supported Mn_5 cluster on NH2- and NH-covered β-Si3N4(10-10) (4.5 and 4.5 per nm², respectively), energetically best arrangement flat on the substrate | r²SCAN+rVV10 (remark: the flat form isn't level) | shortest Mn-Mn bond length in the cluster: 2.50 angstrom | shortest distance to a surface N atom: 2.19 angstrom | net atomic charge summed over the cluster, Bader method: 0.18 e | total Hirshfeld spin moment of the cluster: 5.0 μ_B | energy to detach the cluster from the support with its shape held frozen (positive if bound): 2.58 eV